Computed values

- Al4PtCaSi2 (space group P-3m1): r2SCAN meta-GGA ΔEf -0.58 eV/atom
- RuGaCl5 (space group C2/c): r2SCAN meta-GGA ΔEf -0.95 eV/atom
- CdSr2As2 (space group Cmc21): r2SCAN meta-GGA ΔEf -1.15 eV/atom
- La6ThO12 (space group P2/m): r2SCAN meta-GGA ΔEf -3.48 eV/atom
- Ba2LaTaO6 (space group C2/m): r2SCAN meta-GGA ΔEf -3.38 eV/atom
- LiIr2Al (space group Fm-3m): r2SCAN meta-GGA ΔEf -0.59 eV/atom
- ScHfCo2 (space group Fm-3m): r2SCAN meta-GGA ΔEf -0.38 eV/atom
- orthorhombic USrO4: r2SCAN+rVV10 ΔEf -3.46 eV/atom [experimental value: formation enthalpy = -1988.4 kJ/mol (β, 298 K, solution calorimetry)]
- rock-salt InN (space group Fm-3m): r2SCAN+rVV10 ΔEf -0.02 eV/atom [experimental value: InN (P63mc): formation enthalpy = -4.2 kcal/mol (298 K)]
- ZrPdAu (space group P4/mmm): r2SCAN+rVV10 ΔEf -0.77 eV/atom
- PdNa (space group Pm-3m): DFT (PBE) ΔEf 0.05 eV/atom
- SnZrCu2 (space group P63/mmc): r2SCAN meta-GGA ΔEf -0.31 eV/atom